Computed values

PBEsol predicts that the band of the scissor of CH2 bonded to two C (mixed with the antisymmetric deformation of CH3 bonded to C; one mode per cell) at the reacting site after the step O-H* + O-Si(nPr)Cl2* → (O)2Si(nPr)Cl* + HCl (earlier: Si(nPr)Cl3 binds at O-H and loses Cl as HCl) on a-SiO2 terminated by OH at an areal density of 4.1 nm⁻² (1.5 nm² cell) (remark: not checked against measurements; one small patch, and a learned potential made the glass; the product may have lower forms; rough, from few k-points) has an IR intensity per cell summed over both in-plane directions of 0.6 km/mol.